Computed values

crystal & symmetry & system & functional & remark & result \\
\hline
HfMoGe & Pnma, no. 62 & (001) facet, d_slab = 4.1 Å & r²SCAN+D3(BJ) & - & average DOS within approximately ±0.2 eV of the Fermi level 0.854 states/eV per atom \\
PtPdSi2 & Pmc21 & (010) surface, 12.0 Å film & r2SCAN & - & average DOS within approximately ±0.2 eV of the Fermi level 0.464 states/eV per atom \\
RuCo2Ni & P-6m2, no. 187 & (11-20) facet, d_slab = 6.4 Å & PBEsol & - & average DOS within approximately ±0.2 eV of the Fermi level 1.459 states/eV per atom; spin polarization ratio near the Fermi energy -43.28 %; largest on-site spin moment 1.814 μ_B \\
Y3CuAl5 & P-62m, no. 189 & (10-10) facet, d_slab = 6.0 Å & vdW-DF3-opt1 & - & average DOS within approximately ±0.2 eV of the Fermi level 0.848 states/eV per atom \\
Ta3WMo2 & Cmmm, no. 65 & (100) facet, d_slab = 11.5 Å & v2-sregTM & - & average DOS within approximately ±0.2 eV of the Fermi level 0.794 states/eV per atom \\
Rh2Zn & I4/mmm & (001) surface, 21.9 Å film & r2SCAN & - & average DOS within approximately ±0.2 eV of the Fermi level 1.416 states/eV per atom \\
Hf2IrCo2 & - & (100)-oriented film, thickness t ≈ 10 Å (ordered-cell indices), Ru substitution at the outermost Co sites & HSEsol & - & average DOS within approximately ±0.2 eV of the Fermi level 0.558 states/eV per atom \\
AuCu3-type YSn3 & - & (111) facet, d_slab = 10.7 Å & PBEsol & doubtful & average DOS within approximately ±0.2 eV of the Fermi level 0.636 states/eV per atom \\
Ti2NbRu3 & - & (110)-oriented film, ≈9-Å-thick layer, film plane {110} in the underlying cubic frame, outermost Ru exchanged for Ir & r2SCAN & - & average DOS within approximately ±0.2 eV of the Fermi level 0.477 states/eV per atom \\
Ru3GaAl2 & Cmmm, no. 65 & (010) facet, d_slab = 19.0 Å & LDA & - & average DOS within approximately ±0.2 eV of the Fermi level 0.928 states/eV per atom \\
Ta3WRu2 & P4/mmm, no. 123 & - & HISS & - & average DOS within approximately ±0.2 eV of the Fermi level 0.372 states/eV per atom \\
PdSnSe2 & R-3m & (11-20) surface, 5.9 Å film & PBEsol & - & average DOS within approximately ±0.2 eV of the Fermi level 0.597 states/eV per atom \\
AgCu6 & Immm & (100) surface, 5.3 Å film & HISS & - & average DOS within approximately ±0.2 eV of the Fermi level 0.272 states/eV per atom \\
ScPdIn2 & Cmcm, no. 63 & - & HSE06 & - & average DOS within approximately ±0.2 eV of the Fermi level 0.329 states/eV per atom \\
Ca3Mg4Sc & P4/mmm, no. 123 & - & MS-B86bl & - & average DOS within approximately ±0.2 eV of the Fermi level 0.854 states/eV per atom \\
Mg2PtAl & P63/mmc, no. 194 & - & r2SCAN & - & average DOS within approximately ±0.2 eV of the Fermi level 0.273 states/eV per atom \\
Ta8Sn & I4/mmm, no. 139 & (100) facet, d_slab = 9.8 Å & r²SCAN+SOC & - & average DOS within approximately ±0.2 eV of the Fermi level 1.041 states/eV per atom \\
Sr2Ti2As2OF2 & I4/mmm & (100) surface, 4.0 Å film & PBEsol & - & average DOS within approximately ±0.2 eV of the Fermi level 0.490 states/eV per atom \\
CoPtNi2Al2 & P4mm, no. 99 & (110) facet, d_slab = 8.0 Å & r2SCAN & - & average DOS within approximately ±0.2 eV of the Fermi level 0.567 states/eV per atom; spin polarization ratio near the Fermi energy -20.71 %; largest on-site spin moment 1.969 μ_B \\
Hf2Zn2Ga & Cmmm, no. 65 & (100) facet, d_slab = 10.5 Å & HSE06 & - & average DOS within approximately ±0.2 eV of the Fermi level 0.501 states/eV per atom \\
YRhSb & F-43m & (110) surface, 11.4 Å film & AM05 & - & average DOS within approximately ±0.2 eV of the Fermi level 0.795 states/eV per atom \\
ZrV3C4 & R-3m, no. 166 & - & HSE06 & - & average DOS within approximately ±0.2 eV of the Fermi level 0.375 states/eV per atom \\
AgCuNiSn & R-3m, no. 166 & - & HSE06 & - & average DOS within approximately ±0.2 eV of the Fermi level 0.302 states/eV per atom \\
Ir3Zn2Ga & Cmmm & (010) surface, 12.7 Å film & PBEsol & - & average DOS within approximately ±0.2 eV of the Fermi level 0.793 states/eV per atom \\
IrGa2 & P-62m, no. 189 & (10-10) facet, d_slab = 12.3 Å & PBEsol & - & average DOS within approximately ±0.2 eV of the Fermi level 0.431 states/eV per atom \\
Nb2Co3Zn2 & R-3m, no. 166 & - & r²SCAN+rVV10 & - & average DOS within approximately ±0.2 eV of the Fermi level 0.456 states/eV per atom; spin polarization ratio near the Fermi energy -1.05 %; largest on-site spin moment 1.500 μ_B \\
LaRuNiGa2 & P4/nmm, no. 129 & (100) facet, d_slab = 6.5 Å & HSE06 & doubtful & average DOS within approximately ±0.2 eV of the Fermi level 0.372 states/eV per atom \\
TiNbSe & P4/nmm, no. 129 & - & LDA & - & average DOS within approximately ±0.2 eV of the Fermi level 0.613 states/eV per atom \\
CaAg2Zn2 & I4/mmm, no. 139 & - & vdW-DF3-opt1 & - & average DOS within approximately ±0.2 eV of the Fermi level 0.439 states/eV per atom \\
PdAuBi4 & P21/c, no. 14 & (001) facet, d_slab = 10.2 Å & r2SCAN & - & average DOS within approximately ±0.2 eV of the Fermi level 0.416 states/eV per atom \\
ScCr6Ge6 & P6/mmm & (10-11) surface, 3.8 Å film & r²SCAN+rVV10 & doubtful: the cells may be in different spin or electronic states, so their differences needn't come from the stated change & average DOS within approximately ±0.2 eV of the Fermi level 0.479 states/eV per atom \\
BaIn4Ge2 & P42/mnm, no. 136 & (001) facet, d_slab = 11.2 Å & r2SCAN & - & average DOS within approximately ±0.2 eV of the Fermi level 0.454 states/eV per atom \\